Computed values

When C incorporated on the N sublattice (C_N) (next to 6 Hf) in ordered Hf0.4Ti0.6N (space group R-3m, #166) (6.67% C doping) is calculated with r2SCAN+rVV10, the density of states N(E) averaged over approximately EF ± 0.4 eV is 0.374 states/eV per atom.
We ran r²SCAN on Ga substituting for Si in Ir4SiGe3 (space group R3) (1 in 4) (remark: doubtful) and found that its density of states N(E) averaged over approximately EF ± 0.4 eV is 0.233 states/eV per atom.
When Zr incorporated on the Y sublattice (Zr_Y) in AlB2-type YB2 (sublattice concentration 1/8) is calculated with optB86b-vdW (remark: doubtful: it includes the strain energy of another functional's geometry), the substitution energy E_sub is -0.99 eV.
We ran GGA-PBE on a neutral As vacancy (site 1 of 7) in Ga3Al4As7 (space group Cm) (42-atom cell) and found that its average outward relaxation of the first-neighbor shell around the defect is -0.263 Å and its maximum host-atom displacement Δr_max is 0.367 Å.
When MgO (Fm-3m) is measured, the mean surface energy is 1 J/m² (298 K, in vacuum or inert gas). When the (10-10) face of wurtzite MgO (5.7-Å-thick slab) is calculated with GGA-PBEsol, the surface energy γ is 1.34 J m⁻².
When Si incorporated on the N sublattice (Si_N) (next to 4 Sc and 2 Y) in Y2Sc3N5 (yttrium scandium nitride) (space group Immm, #71) (sublattice concentration 1/15) is calculated with r²SCAN, the substitution energy E_sub is 6.88 eV.
When GeSn2N4 (space group P2_1/m, #11) is calculated with r²SCAN, the V/N is 15.2 Å^3/atom.
When the (001) face of Mg2ZnO3 (magnesium zinc oxide) (space group C2/m, #12) (5.7-Å-thick slab) is calculated with GGA-PBEsol, the E_vac − E_CBM is 3.81 eV.